CrO3 (space group Ama2), neutral O monovacancy (site 2 of 3), O-rich limit, 32-atom supercell
functional: r2SCAN+rVV10
remark: doubtful
defect formation energy: 1.0 eV

GeSnO4 (space group Cmmm), neutral Ge on the Sn site, 24-atom cell, chemical potentials of the pure elements
functional: r2SCAN
remark: doubtful
defect formation energy: 0.3 eV

WMoSeTe3 (space group Cm), neutral Se on the W site (next to 3 Se and 3 Te), 24-atom cell, chemical potentials of the pure elements
functional: SevenNet-0 (machine-learned potential)
remark: doubtful: it includes the strain energy of another functional's geometry
defect formation energy: 1.8 eV

MgZnO2 (space group Pmc21), neutral Mg monovacancy, 32-atom cell, chemical potentials of the pure elements
functional: vdW-DF-C09
remark: doubtful: it includes the strain energy of another functional's geometry
defect formation energy: 8.8 eV

GaAlP2 (space group R3m), neutral Ga on the Al site, 28-atom cell, chemical potentials of the pure elements
functional: PET-OMat-S (machine-learned potential)
defect formation energy: 0.4 eV

NiSi3P4 (space group I-42m), neutral Li interstitial, 32-atom cell, chemical potentials of the pure elements
functional: PET-OMat-S (machine-learned potential)
defect formation energy: 0.3 eV

LaSc2BiO6 (space group R3), neutral Bi self-interstitial, 30-atom cell, chemical potentials of the pure elements
functional: PBEsol
defect formation energy: 6.0 eV

CaCdO2 (space group P4/mmm), neutral Cd on the Ca site, 32-atom cell, chemical potentials of the pure elements
functional: PBEsol
defect formation energy: 4.0 eV

Zr2Co21B6 (space group Fm-3m), neutral B interstitial, 29-atom cell, from the pure elements
functional: PET-OMat-S (machine-learned potential)
defect formation energy: -0.2 eV

Si8C7Ge (space group Pm), neutral Si vacancy (site 4 of 8), 32-atom cell, from the pure elements
functional: PBE
defect formation energy: 4.4 eV

1T-HfS2 (space group P-3m1), neutral S self-interstitial, -1% biaxial (0001) strain, 27-atom supercell, Hf-rich conditions
functional: PBE+D3(BJ)
defect formation energy: 4.3 eV

PbSi4C5 (space group R3m), neutral Pb self-interstitial, 30-atom cell, chemical potentials of the pure elements
functional: PBE
defect formation energy: 9.2 eV

γ-Ir2Zn11, neutral Zn monovacancy (12-fold site), Ir-rich limit, 26-atom supercell
functional: PBE
remark: doubtful: it includes the strain energy of another functional's geometry
defect formation energy: 1.1 eV

InGaS2 (space group P-6m2), neutral Ga monovacancy, 32-atom cell, chemical potentials of the pure elements
functional: PBE+D3(BJ)
defect formation energy: 3.1 eV

W2MoS6, neutral W monovacancy (site 1 of 2) in a sheet, 27-atom cell, chemical potentials of the pure elements
functional: revPBE
remark: doubtful: it includes the strain energy of another functional's geometry
defect formation energy: 6.6 eV

GaAl3B2N6 (space group Cm), neutral Al vacancy (site 2 of 3), 36-atom cell, from the pure elements
functional: LDA
remark: doubtful: it includes the strain energy of another functional's geometry
defect formation energy: 8.4 eV

α-PbO2-type GeO2, neutral H interstitial, Ge-rich limit, 24-atom supercell
functional: PBEsol
defect formation energy: 1.3 eV

Ga2AlPAs2 (space group Pm), neutral P-on-Al antisite (next to 1 As and 3 P), 24-atom cell, from the pure elements
functional: PBEsol
defect formation energy: 2.6 eV

Ga5AlP6 (space group P3m1), neutral Ga monovacancy (site 1 of 5), 48-atom cell, chemical potentials of the pure elements
functional: PBE
remark: doubtful
defect formation energy: 4.1 eV

Ge7Si (space group Amm2), neutral H interstitial, Ge-rich limit, 32-atom supercell
functional: SevenNet-l3i5 (machine-learned potential)
defect formation energy: 0.8 eV

Ba2LaCu2TaO8 (space group P4/mmm), neutral Cu monovacancy, 28-atom cell, chemical potentials of the pure elements
functional: MACE-MPA-0 (machine-learned potential)
defect formation energy: 1.0 eV

Cu2ZnGeSe4 (space group I-4), neutral Cu-on-Ge antisite, 32-atom cell, from the pure elements
functional: AM05
remark: doubtful: it includes the strain energy of another functional's geometry
defect formation energy: 0.9 eV

Cd2Zn3S4Se (space group Cm), neutral S monovacancy (next to 1 Cd and 3 Zn), 30-atom cell, chemical potentials of the pure elements
functional: PET-OMat-S (machine-learned potential)
defect formation energy: 3.0 eV

TaMoS2Se2 (space group P3m1), neutral S on the Se site (next to 3 Ta), 24-atom cell, chemical potentials of the pure elements
functional: PBE+D3(BJ)
defect formation energy: -0.7 eV